Computed values

crystal  space group  case  method  remark  result  experiment
ordered Hf0.5Zr0.5TiIr  Pmma  m/n superlattice, m = 2, n = 2  PBEsol  -  average DOS within approximately ±0.4 eV of the Fermi level 0.775 states/eV per atom  -
FeCo2Ir2ZnGa2  P4/mmm  m/n superlattice, m = 2, n = 2  PBEsol  -  average DOS within approximately ±0.4 eV of the Fermi level 0.521 states/eV per atom; spin polarisation near the Fermi level -8.38 %; highest spin moment of any atom 2.831 μ_B; orbital moment of the most magnetic element 0.064 μ_B; arithmetic mean of the Voigt and Reuss shear moduli 100.2 GPa; Young's modulus (Voigt–Reuss–Hill average) 262.1 GPa  -
ScInAl2Sb4  P3m1  m/n superlattice, m = 1, n = 1  SCAN  doubtful: it includes the strain energy of another functional's geometry  ΔH_f -0.2 eV per atom  -
VCoNiSi3  R3m  -  HSE06  -  calculated energy band gap 0.7 eV  -
V3Cr3Au2  R-3  2 + 2 superlattice  PBEsol  -  ΔH_f 0.1 eV per atom  -
IrCo2Ni2  P4/n  m/n superlattice, m = 2, n = 2  PBEsol+DMFT  -  largest local d moment surviving at long times in the paramagnet 0.610 μ_B; largest instantaneous d-shell moment m_inst 1.585 μ_B; quasiparticle mass enhancement factor m*/m_b 1.774  -
LiIrNiGa  F-43m  -  PBEsol  -  average DOS within approximately ±0.4 eV of the Fermi level 0.380 states/eV per atom  -
ScInTe2  P-6m2  m/n superlattice, m = 2, n = 2  PET-OMat-S (machine-learned potential)  -  arithmetic mean of the Voigt and Reuss shear moduli 9.10 GPa; Young's modulus (Voigt–Reuss–Hill average) 22.44 GPa; polycrystalline Poisson's ratio ν (Hill average) 0.233; v_L (polycrystal) 2.215 km/s; S-wave velocity of the polycrystalline material 1.307 km/s; elastic-constant Debye temperature T_D 135.3 K  -
FeCo3Al2  P4/mmm  -  LDA  -  average DOS within approximately ±0.4 eV of the Fermi level 0.595 states/eV per atom; spin polarisation near the Fermi level -21.30 %; highest spin moment of any atom 2.777 μ_B  -
PdGa  Pm-3m  -  r²SCAN  -  bulk modulus B 154 GPa  -
AgNiIn2  P-6m2  -  SOGGA  -  average DOS within approximately ±0.4 eV of the Fermi level 0.492 states/eV per atom  -
HfIn3  I4/mmm  -  PET-OMat-S (machine-learned potential)  -  arithmetic mean of the Voigt and Reuss shear moduli 32.15 GPa; Young's modulus (Voigt–Reuss–Hill average) 84.91 GPa; second-order elastic constant C11 127.3 GPa; second-order elastic constant C12 52.14 GPa; second-order elastic constant C13 52.57 GPa; second-order elastic constant C33 141.5 GPa  -
ordered Zr0.5Ti0.5TaV2Ge2  Pmm2  m/n superlattice, m = 2, n = 2  r²SCAN  -  density ρ 8.883 g/cm³; mean NN distance 2.584 angstrom; lattice parameter along the a axis 3.661 angstrom; cell parameter along the b axis 14.23 angstrom; length of lattice vector c 7.142 angstrom; average distance from Ti to its 5 nearest neighbors 2.631 angstrom  -
Sb2As5P5  Pc  m/n superlattice, m = 2, n = 2  PET-OMAD-S (machine-learned potential)  -  arithmetic mean of the Voigt and Reuss shear moduli 22.52 GPa; Young's modulus (Voigt–Reuss–Hill average) 54.78 GPa; polycrystalline Poisson's ratio ν (Hill average) 0.216; v_L (polycrystal) 3.523 km/s; S-wave velocity of the polycrystalline material 2.120 km/s; elastic-constant Debye temperature T_D 251.6 K  -
ordered V2Al0.5In0.5C  P-6m2  m/n superlattice, m = 1, n = 1  r²SCAN  -  density ρ 6.103 g/cm³; mean NN distance 2.219 angstrom; lattice parameter along the a axis 2.951 angstrom; length of lattice vector c 13.33 angstrom; average distance from Al to its 12 nearest neighbors 2.844 angstrom; average distance from In to its 12 nearest neighbors 2.927 angstrom  -
RhAuCd2In2  P4/mmm  m/n superlattice, m = 2, n = 2  PBEsol  -  bulk modulus B 87 GPa  -
Pb3Se2I2  C2/m  -  PET-MAD-S 1.6 (machine-learned potential)  -  ΔH_f -0.8 eV per atom  -
ceria (CeO2)  -  -  r²SCAN  -  ΔH_f -3.7 eV per atom  formation enthalpy -1082.8 kJ/mol (298 K)
InSn  P4/mmm  m/n superlattice, m = 3, n = 3  PBEsol  -  bulk modulus B 48 GPa  -
MgMnW2O8  P-1  m/n superlattice, m = 2, n = 2  PBEsol  not the ground state  volume per atom 11 Å³ per atom  -
ordered Cu2GeSe1.5S1.5  Pmm2  m/n superlattice, m = 2, n = 2  LDA  -  calculated energy band gap 0.0 eV  -
D023 TiAl3  I4/mmm  -  r2SCAN+rVV10  -  ΔH_f -0.4 eV per atom  TiAl3 (γ, I4/mmm): formation enthalpy -142.3 kJ/mol, or -0.3687 eV/atom
Sr4CuAuBi2  P4/mmm  m/n superlattice, m = 1, n = 1  r²SCAN  doubtful: the gap is so narrow that the bands may be inverted  m_e* 0.15 m_e  -
Ni8N  Fm-3m  -  PBEsol  -  magnetic moment 0.3 μ_B/atom  -
CrRu2Ga2  I4/mmm  -  MACE-MPA-0 (machine-learned potential)  -  second-order elastic constant C44 103.0 GPa; Γ-point frequency of the computational cell's topmost phonon branch 237.7 cm^-1; polycrystalline Poisson's ratio ν (Hill average) 0.310; v_L (polycrystal) 5.580 km/s; S-wave velocity of the polycrystalline material 2.927 km/s; elastic-constant Debye temperature T_D 405.6 K  -
KNaCd2Bi2  P-3m1  -  PBEsol  -  ΔH_f -0.3 eV per atom  -
Ag2CuNiIn4  P-6m2  1 + 1 superlattice  MACE-MPA-0 (machine-learned potential)  -  second-order elastic constant C44 15.32 GPa; polycrystalline Poisson's ratio ν (Hill average) 0.434  -
MgCo2In  P4/mmm  -  PBEsol+DMFT  -  largest local d moment surviving at long times in the paramagnet 0.317 μ_B; largest instantaneous d-shell moment m_inst 1.383 μ_B; quasiparticle mass enhancement factor m*/m_b 1.760  -
Na2TiAlTe4  P-3m1  m/n superlattice, m = 1, n = 1  MACE-MPA-0 (machine-learned potential)  -  volume per atom 27 Å³ per atom  -
Gd4BiSbO4  P4/mmm  m/n superlattice, m = 1, n = 1  r²SCAN  -  average DOS within approximately ±0.4 eV of the Fermi level 0.135 states/eV per atom; spin polarisation near the Fermi level -2.59 %; arithmetic mean of the Voigt and Reuss shear moduli 34.72 GPa; Young's modulus (Voigt–Reuss–Hill average) 90.01 GPa; highest spin moment of any atom 6.915 μ_B; polycrystalline Poisson's ratio ν (Hill average) 0.296  -
MgZnC  P4/nmm  m/n superlattice, m = 1, n = 1  r²SCAN  -  hole effective mass m_h* harmonically averaged over directions 0.270 m_e; median photon energy of the optical transitions 4.836 eV  -
ordered Ta0.5Nb0.5S2  P3m1  m/n superlattice, m = 2, n = 2  rVV10  -  ΔH_f -1.2 eV per atom  -